DFT results

transition-state theory on ωB97M-V//r2SCAN+rVV10 run on amorphous HfO₂ surface with an OH density of 6.7 nm⁻², tetrakis(dimethylamido)hafnium adsorbed on a full inhibitor layer of CF3C2H4SH (bound by CF3C2H4SH + OH* → C3H4SF3* + H2O; 3.3 per nm²), at a gas pressure of 10 Pa, in a 1.19 nm² simulation cell (remark: not checked against measurements; one patch of a glass that a learned potential made; with estimated vibrations) finished: lg θeq for molecular adsorption at 250 °C, with no reactions considered = -7.5
transition-state theory on rev-vdW-DF2//r2SCAN+rVV10 run on pristine TiN(100), Mo(CO)6 adsorbed on a full inhibitor layer of aniline (bound by aniline → C6H6N* + ½ H2; 4.5 per nm²), less one molecule per cell,, at a gas pressure of 10 Pa, in a 1.78 nm² simulation cell (remark: not checked against measurements; its electronic state is in doubt; with estimated vibrations) finished: lg θeq for molecular adsorption at 250 °C, with no reactions considered = -8.8